Task: estimate the BLYP result for cubic InNiBi (F-43m, #216) (same cell size and shape as InNiSb).
Answer: calculated band gap 0.00 eV

Q: What does LDA give for tetragonal ordered Mo0.625W0.375 (P4/mmm, #123)?
A: The density of states within about 0.2 eV of the Fermi level is 0.515 states/eV per atom.

Task: estimate the SevenNet-0 (machine-learned potential) result for tetragonal TiNbAu (P4/nmm, #129) (remark: without LO-TO splitting).
Answer: top optical phonon 212 cm-1

Q: What does r²SCAN+rVV10 give for hexagonal TaPdCu (P-6m2, #187) (same cell size and shape as TaNiCu)?
A: The calculated band gap is 0.00 eV.

Q: What does PET-OMat-S (machine-learned potential) give for rhombohedral Cd6HgS6Se (R3m, #160)?
A: The bulk modulus is 51 GPa.

Task: estimate the r2SCAN result for Ta3HfV2C6 (P4mm).
Answer: energy of formation -0.70 eV/atom

Task: estimate the LAK result for rhombohedral ordered In0.5Ga0.5N (R-3m, #166).
Answer: volume 11.3 Å³/atom

Q: What does HSE06 give for rhombohedral NiCuAl2 (R3m, #160)?
A: The volume is 12.9 Å³/atom.